{"formula": "CdHg6Se5Te2", "sg": "R3m, no. 160", "xc": "DFT-PBEsol", "volume [Å³ per atom]": 30.3}